Calculations on Al$_3$N$_2$As in P6$_3$mc, hexagonal with HSEsol yield a density of states within about 0.4 eV of the Fermi energy of 0.067 states/eV per atom.
Calculations on Sn$_\text{In}$ (site 2 of 2) in Pt$_4$Pd$_5$In$_4$ in P-1, triclinic (1 out of 8) with HSE06 yield a density of states within about 0.4 eV of the Fermi energy of 0.339 states/eV per atom.
With r2SCAN+D3(BJ), we obtain for Se$_\text{S}$ (site 6 of 8) in Ta$_2$WMoS$_8$ in P3m1, trigonal (1 out of 32) a density of states within about 0.4 eV of the Fermi energy of 0.317 states/eV per atom.
With HSE06, we obtain for Zn$_\text{Au}^{0}$ (4-fold site) in Ba$_2$Au$_3$Zn$_4$Sn in C222, orthorhombic (simulation box of 30 atoms) a density of states within about 0.4 eV of the Fermi energy of 0.405 states/eV per atom.